First-principles data

two-atom system of uncharged C and Tl in free space, spin-polarized (unrestricted), lowest state found by scalar-relativistic r²SCAN -> ⟨S²⟩ value at R = 1.8 Å 3.76, ⟨S²⟩ value at R = 2 Å 3.76
two-atom system of uncharged P and Co in free space, spin-polarized (unrestricted), lowest state found by scalar-relativistic r²SCAN -> ⟨S²⟩ value at R = 0.2 Å 0.00, ⟨S²⟩ value at R = 0.25 Å 2.01, ⟨S²⟩ value at R = 0.3 Å 2.01, ⟨S²⟩ value at R = 0.35 Å 2.01, ⟨S²⟩ value at R = 0.4 Å 2.00, ⟨S²⟩ value at R = 0.45 Å 2.00
two-atom system of uncharged Kr and Ir in free space, spin-polarized (unrestricted), lowest state found by scalar-relativistic r²SCAN -> ⟨S²⟩ value at R = 0.8 Å 0.75, ⟨S²⟩ value at R = 0.9 Å 0.75, ⟨S²⟩ value at R = 1 Å 0.75, ⟨S²⟩ value at R = 1.1 Å 0.75, ⟨S²⟩ value at R = 1.2 Å 0.75, ⟨S²⟩ value at R = 1.3 Å 0.76
an isolated pair of neutral Xe and La atoms, lowest electronic state found, spin-unrestricted by scalar-relativistic r²SCAN -> ⟨S²⟩ value at R = 0.8 Å 8.80, ⟨S²⟩ value at R = 0.9 Å 3.82, ⟨S²⟩ value at R = 1 Å 0.77, ⟨S²⟩ value at R = 1.1 Å 0.76, ⟨S²⟩ value at R = 1.2 Å 0.76, ⟨S²⟩ value at R = 1.3 Å 1.11
two-atom system of uncharged Cr and Cu in free space, spin-polarized (unrestricted), lowest state found by scalar-relativistic r²SCAN -> ⟨S²⟩ value at R = 2 Å 8.85, ⟨S²⟩ value at R = 2.2 Å 8.88
an isolated pair of neutral Ar and In atoms, lowest electronic state found, spin-unrestricted by scalar-relativistic r²SCAN -> ⟨S²⟩ value at R = 3.25 Å 0.76
two-atom system of uncharged Ca and Zr in free space, spin-polarized (unrestricted), lowest state found by scalar-relativistic r²SCAN -> ⟨S²⟩ value at R = 0.6 Å 2.01, ⟨S²⟩ value at R = 0.7 Å 0.00, ⟨S²⟩ value at R = 0.8 Å 2.01, ⟨S²⟩ value at R = 0.9 Å 2.01, ⟨S²⟩ value at R = 1 Å 6.01, ⟨S²⟩ value at R = 1.1 Å 6.01
an isolated pair of neutral B and Lu atoms, lowest electronic state found, spin-unrestricted by scalar-relativistic r²SCAN -> ⟨S²⟩ value at R = 1.6 Å 0.00, ⟨S²⟩ value at R = 1.8 Å 6.01, ⟨S²⟩ value at R = 2 Å 2.77
two-atom system of uncharged Na and Al in free space, spin-polarized (unrestricted), lowest state found by scalar-relativistic r²SCAN -> ⟨S²⟩ value at R = 0.1 Å 0.00, ⟨S²⟩ value at R = 0.125 Å 0.00, ⟨S²⟩ value at R = 0.15 Å 0.00, ⟨S²⟩ value at R = 0.2 Å 0.00, ⟨S²⟩ value at R = 0.25 Å 0.00, ⟨S²⟩ value at R = 0.3 Å 0.00
two-atom system of uncharged He and Zr in free space, spin-polarized (unrestricted), lowest state found by scalar-relativistic r²SCAN -> ⟨S²⟩ value at R = 2.2 Å 6.00, ⟨S²⟩ value at R = 2.4 Å 6.00
two-atom system of uncharged Ar and Rb in free space, spin-polarized (unrestricted), lowest state found by scalar-relativistic r²SCAN -> ⟨S²⟩ value at R = 0.2 Å 0.75, ⟨S²⟩ value at R = 0.25 Å 0.75, ⟨S²⟩ value at R = 0.3 Å 0.75, ⟨S²⟩ value at R = 0.35 Å 0.75, ⟨S²⟩ value at R = 0.4 Å 0.75, ⟨S²⟩ value at R = 0.45 Å 0.75
two-atom system of uncharged B and Cu in free space, spin-polarized (unrestricted), lowest state found by scalar-relativistic r²SCAN -> ⟨S²⟩ value at R = 0.35 Å 2.02, ⟨S²⟩ value at R = 0.4 Å 2.02, ⟨S²⟩ value at R = 0.45 Å 2.02, ⟨S²⟩ value at R = 0.5 Å 2.02, ⟨S²⟩ value at R = 0.6 Å 2.05, ⟨S²⟩ value at R = 0.7 Å 2.01
two-atom system of uncharged B and Au in free space, spin-polarized (unrestricted), lowest state found by scalar-relativistic r²SCAN -> ⟨S²⟩ value at R = 0.5 Å 2.02, ⟨S²⟩ value at R = 0.6 Å 2.04, ⟨S²⟩ value at R = 0.7 Å 0.00, ⟨S²⟩ value at R = 0.8 Å 0.00, ⟨S²⟩ value at R = 0.9 Å 0.00, ⟨S²⟩ value at R = 1 Å 0.00
an isolated pair of neutral Li and K atoms, lowest electronic state found, spin-unrestricted by scalar-relativistic r²SCAN -> ⟨S²⟩ value at R = 0.6 Å 2.00, ⟨S²⟩ value at R = 0.7 Å 0.00, ⟨S²⟩ value at R = 0.8 Å 0.00, ⟨S²⟩ value at R = 0.9 Å 0.00, ⟨S²⟩ value at R = 1 Å 0.00, ⟨S²⟩ value at R = 1.1 Å 0.00
two-atom system of uncharged He and Rh in free space, spin-polarized (unrestricted), lowest state found by scalar-relativistic r²SCAN -> ⟨S²⟩ value at R = 0.7 Å 0.76, ⟨S²⟩ value at R = 0.8 Å 0.76, ⟨S²⟩ value at R = 0.9 Å 0.76, ⟨S²⟩ value at R = 1 Å 0.76, ⟨S²⟩ value at R = 1.1 Å 0.76, ⟨S²⟩ value at R = 1.2 Å 0.76
an isolated pair of neutral Co and Ag atoms, lowest electronic state found, spin-unrestricted by scalar-relativistic r²SCAN -> ⟨S²⟩ value at R = 0.7 Å 0.00, ⟨S²⟩ value at R = 0.8 Å 0.00, ⟨S²⟩ value at R = 0.9 Å 0.00, ⟨S²⟩ value at R = 1 Å 0.83, ⟨S²⟩ value at R = 1.1 Å 1.41, ⟨S²⟩ value at R = 1.2 Å 2.01